| compound | case | functional | shortest Mg-C distance (center to ligand) [Å] | longest Mg-C distance (center to ligand) [Å] | Mg-F distance [Å] | EtCp-Mg-F angle [degrees] |
|---|---|---|---|---|---|---|
| gaseous Mg(EtCp)F⁻ | doublet, anion of: (ethylcyclopentadienyl)fluoromagnesium | ωB97X-D3(BJ) | 2.431 | 2.506 | 1.837 | 123 |